Task: estimate the hybrid DFT (HSE06) result for tetragonal BaK₄O₃ (space group I-4m2).
Answer: volume 23.3 Å^3/atom

Q: What does r2SCAN+rVV10 give for monoclinic Be₂LiNaN₂ (space group P2/c)?
A: The magnetic moment per atom is 0.00 μB per atom.

Q: What does hybrid DFT (HSE06) give for tetragonal Re₃Hg₂Li₃O₁₂ (space group I-4m2)?
A: The calculated Eg is 3.79 eV.

Q: What does r2SCAN+rVV10 give for orthorhombic AuCsCl₂ (space group Cccm)?
A: The magnetic moment per atom is 0.00 μB per atom.

Task: estimate the DFT-PBE result for orthorhombic Ir₂TaZr (space group Cmcm).
Answer: ρ 15.29 g cm⁻³, decomposition energy ΔEd (compound minus competing phases) 40 meV atom⁻¹, cohesive energy (E_coh) 7.95 eV per atom and electronic DOS g(EF) 0.84 per eV per atom

Q: What does DFT (r2SCAN) give for orthorhombic perovskite NbRbO₃?
A: The modulus of elasticity in shear is 41 GPa and the Young's modulus (Y) is 108 GPa.

Task: estimate the r2SCAN+U result for LiCoF4 (space group P21/c).
Answer: formation enthalpy -2.52 eV per atom

Task: estimate the r2SCAN+U result for trigonal TiO₂ (space group P-31m) (without spin polarization).
Answer: formation enthalpy -3.21 eV per atom
In experiments on TiO2 (phase not stated), the formation enthalpy is -3.264 eV/atom (298 K).